Computed values

compound & system & method & remark & core-level Cr 2p3/2 binding-energy shift (relative to Cr bonded to 6 C in gaseous Cr(CO)6, after adding the adsorbate-free surface's work function) [eV] & initial-state part of the Cr 2p3/2 shift (relative to Cr bonded to 6 C in gaseous Cr(CO)6, after adding the adsorbate-free surface's work function) [eV] & final-state (screening) part of the Cr 2p3/2 shift (relative to Cr bonded to 6 C in gaseous Cr(CO)6, after adding the adsorbate-free surface's work function) [eV] \\
\hline
pristine NiSi(010) in the Pnma setting with b as the smallest lattice parameter & Cr atom (bonded to 6 C) of intact adsorbed Cr(CO)6, coverage 0.89 per nm² & r²SCAN ΔSCF on r²SCAN+rVV10 geometries & not checked against measurements; the thin slab distorts; the surface is metastable, as it has a lower form; at best metastable, as a reacted form is lower; less sure for a transition metal in a compound & -2.51 & -0.32 & -2.19 \\